formula	symmetry	system	functional	remark	result
Mg2Sc2Zr	I4/mmm	(001) surface, 11.0 Å film	PBEsol	-	surface formation energy 0.80 J/m²
CoPt4	I4/m	-	PBEsol	-	elastic stiffness c13 228.9 GPa; elastic stiffness c33 352.7 GPa; elastic stiffness c44 129.1 GPa; largest on-site spin moment 1.986 μB; polycrystalline Poisson's ratio ν (Hill average) 0.340; longitudinal sound velocity v_l (polycrystalline) 4.517 km s⁻¹
ZnInGeN3	P21	substitutional aluminum on the germanium site, 1 in 6	r2SCAN	-	substitution energy -0.76 eV
AgCuIn2TeS3	Cm	-	PET-MAD-S 1.6 (machine-learned potential)	-	transverse sound velocity v_t of the polycrystalline aggregate 1.812 km s⁻¹; elastic Debye temperature θ_D 208.4 K
BeZnSe2(010)	Pmc21	13.2 Å film	LDA	doubtful: it includes the strain energy of another functional's geometry	surface formation energy 0.54 J/m²
NiAuSn2	Pmmn	-	PBEsol	-	mean density of states in a window of roughly ±0.2 eV centred on E_F 0.421 states/eV per atom
Sc2Co3Pt	R-3m	neutral oxygen in an interstitial position, 24-atom cell	HSE06	-	mean density of states in a window of roughly ±0.4 eV centred on E_F 0.365 states/eV per atom; spin polarization near the Fermi level -15.15 %; net μ_spin per cell 15.21 μB; largest on-site spin moment 1.857 μB
Na2MgSnSe4	I-4	-	HSE06	-	calculated band-gap energy 2.67 eV
VRh3	P63/mmc	neutral rhodium-on-vanadium antisite defect, 24-atom cell	r2SCAN+SOC	-	mean density of states in a window of roughly ±0.4 eV centred on E_F 0.851 states/eV per atom
In2AlP2As	P3m1	neutral indium vacancy (site 1 of 4), 48-atom cell	r2SCAN	-	average outward displacement of the defect's nearest neighbors -0.320 Å; maximum host-atom displacement Δr_max 0.346 Å
Ti3MnRh2	P4/mmm	substitutional zirconium on the titanium site (14-fold site), 1 in 12	r2SCAN+SOC	-	substitution energy 0.55 eV
Hf2ZrCo2Si3	Cmcm	neutral silicon vacancy (next to 3 Co, 4 Hf, 1 Si and 1 Zr), 48-atom cell, from the pure elements	PET-MAD-S 1.6 (machine-learned potential)	-	E_f 3.05 eV